First-principles data

- cubic Al2NSc6 [Fm-3m, No. 225]: DFT-PBEsol density 3.31 g/cm³, energy above competing phases 33 meV/atom, states at Fermi level 0.90 per eV per atom
- monoclinic Na2Se3Zr [C2/m, No. 12]: DFT-r2SCAN density 4.32 g/cm³, energy above competing phases -84 meV/atom, cohesive energy 4.12 eV/atom
- triclinic IrO9P3 [P-1, No. 2]: r²SCAN+rVV10 density 4.10 g/cm³, energy above competing phases -21 meV/atom, cohesive energy 5.34 eV/atom
- ZrVSi [P4/nmm]: DFT-r2SCAN density 5.78 g/cm³, energy above competing phases -68 meV/atom, cohesive energy 5.82 eV/atom, states at Fermi level 0.43 per eV per atom
- monoclinic Cu2GdO4 [C2/c, No. 15]: r²SCAN+U density 7.41 g/cm³, energy above competing phases -42 meV/atom
- orthorhombic Fe4Si2Tb [Pnnm, No. 58], no spin: DFT-r2SCAN density 8.02 g/cm³, states at Fermi level 1.434 per eV per atom
- rhombohedral Ba2Pt [R-3m, No. 166]: DFT-r2SCAN density 5.65 g/cm³, energy above competing phases -37 meV/atom, cohesive energy 3.97 eV/atom, states at Fermi level 0.46 per eV per atom
- monoclinic AsBe2P3Si2 [C2, No. 5]: DFT-r2SCAN density 2.92 g/cm³, energy above competing phases 4 meV/atom, cohesive energy 4.15 eV/atom
- Ba2P7Br [P21/m]: r²SCAN+rVV10 density 3.70 g/cm³, energy above competing phases -28 meV/atom, cohesive energy 4.02 eV/atom
- Th4ZnGa3 [Imm2]: DFT-r2SCAN density 9.75 g/cm³, cohesive energy 4.71 eV/atom
- orthorhombic F7Rb2Ta [Pmmn, No. 59]: DFT-r2SCAN density 4.42 g/cm³, energy above competing phases -25 meV/atom, cohesive energy 5.02 eV/atom
- monoclinic Ga2Mg3Sr [C2/m, No. 12]: vdW-DF-cx density 3.47 g/cm³, energy above competing phases 19 meV/atom, states at Fermi level 0.37 per eV per atom